Simulation summary

r2SCAN+rVV10 predicts that the (31-1) surface of Bi4MgS7 (space group Cm) has a γ$_{surf}$ of 0.51 J m-2.